[GGA-PBEsol] ε-TiO: heat of formation = -2.72 eV atom⁻¹; vs observed: TiO (phase not stated): formation enthalpy = -542.7 kJ/mol (298.15 K)
[PBE+D3(BJ)] Hf2N2ClBr in R3m: heat of formation = -1.93 eV atom⁻¹